Computed values

With r2SCAN, we obtain for the Fe-Ni compound Fe4Ni (I4/m) a density of 8.07 g/cm³, an energy above competing phases of 11 meV/atom, a cohesive energy of 4.71 eV/atom and a states at Fermi level of 0.62 per eV per atom.